Calculated properties

[PBE] Na3Cl2Br [Immm]: formation energy from the elements = -1.8 eV/atom
[SevenNet-0 (machine-learned potential)] ordered Ge0.375Si0.625 [Amm2, #38], +2% biaxial strain in the (100) plane, other dimensions held (remark: without LO-TO splitting): ω_max(Γ) = 373 cm⁻¹
[HSE06@PBE] trigonal LiNbO3, +4.5% shear strain between [1-100] and [0001]: calculated Eg^dir = 5.354 eV; vs measured: unstrained LiNbO3 (R3c): smallest direct gap = 4.0 eV (single crystal, 298 K, direct transition)
[r2SCAN] Th2AlAu3 [P-6m2]: volume = 23 Å3/atom
[PBE] Ba2SrTi3O9 [Cm, #8], -1% biaxial strain in the (001) plane: CBM effective mass = 1.06 m₀
[PBE+U] KPdNiF5 [Imma, #74]: highest spin moment of any atom = 1.830 μB
[PBEsol] ScZrCo4 [F-43m]: average DOS within approximately ±0.2 eV of the Fermi level = 1.049 states/eV per atom
[r2SCAN] Sc2S3 [C2/m], +0.5% uniaxial strain along [010]: calculated Eg^dir = 1.933 eV; vs measured: unstrained Sc2S3 (Fddd): band gap = 2.8 eV